At the rev-vdW-DF2 level, AlH(N(CH3)2)2 adsorbed on Al/Ru-terminated RuAl(110) shows a d_max(C-H) within the adsorbate of 1.17 Å and an intramolecular Al–H bond length of the adsorbed species of 1.83 Å.